- bare Co(0001) versus amorphous SiO2 with 4.1 OH per nm², initial uptake of MoCl5 after the inhibitor bis(dimethylamino)dimethylsilane (100 Pa; a full layer wherever it stays), precursor at 10 Pa: transition-state theory on r2SCAN+rVV10 (no better than guessing on published processes) (remark: this method missed its lab check on sticking probabilities; first steps on ideal surfaces, not a film's selectivity; one patch of a glass that a learned potential made; the slab has a lower form; this approach missed its lab check on selectivity) log10 of the relative uptake rate on Co(0001) versus SiO2 at 250 °C 6.8